DFT results

HSE predicts that Li on Al's site next to S on N's site in wurtzite AlN (P63mc) (charge 0, spin 1/2, about Cs symmetry, nucleus: S with 1 Li at 2.17 Å and 3 Al at 2.19 to 2.26 Å, part of the defect, 3.12 Å from the atom with the most spin) has a ³³S nuclear quadrupole coupling constant of 6.18 MHz, an EFG asymmetry (V_xx − V_yy)/V_zz of 0.54, a net spin within the atom's Voronoi cell of 0.040 electrons, an integrated s spin density inside the atomic PAW sphere of 0.003 electrons, an integrated p spin density inside the atomic PAW sphere of 0.028 electrons and a d-orbital spin population in the atom's PAW sphere of 0.001 electrons.

HSE predicts that the Mn_Ga–S_N pair in GaN (charge +1, spin 2, about Cs symmetry, nucleus: S with 3 Ga at 2.24 to 2.26 Å and 1 Mn at 2.34 Å, part of the defect, 2.34 Å from the atom with the most spin) has a ³³S nuclear quadrupole coupling constant of 4.29 MHz, an EFG asymmetry (V_xx − V_yy)/V_zz of 0.16, a net spin within the atom's Voronoi cell of 0.066 electrons, an integrated s spin density inside the atomic PAW sphere of 0.009 electrons, an integrated p spin density inside the atomic PAW sphere of 0.022 electrons and a d-orbital spin population in the atom's PAW sphere of 0.007 electrons.

r²SCAN on HSE06 geometries gives the Fe_Ga–S_O pair in β-Ga2O3 (charge +2, spin 5/2, on the O site with 3 Ga at a mean 1.91 Å and the Ga site with 6 O at a mean 2.00 Å, about C1 symmetry, nucleus: S with 1 O at 1.67 Å, 2 Ga at 2.25 to 2.37 Å and 1 Fe at 2.63 Å, part of the defect, 2.63 Å from the atom with the most spin) a ³³S nuclear quadrupole coupling constant of -53.6 MHz and a net spin within the atom's Voronoi cell of 0.068 electrons.

HSE gives Au on Si's site next to S on Si's site in diamond cubic Si (Fd-3m) (charge 0, spin 1/2, about Cs symmetry, nucleus: S with 3 Si at 2.31 Å and 1 Au at 2.77 Å, part of the defect, 2.77 Å from the atom with the most spin) a ³³S nuclear quadrupole coupling constant of 21.3 MHz, an EFG asymmetry (V_xx − V_yy)/V_zz of 0.00, a net spin within the atom's Voronoi cell of 0.011 electrons, an integrated p spin density inside the atomic PAW sphere of 0.001 electrons and a d-orbital spin population in the atom's PAW sphere of 0.001 electrons.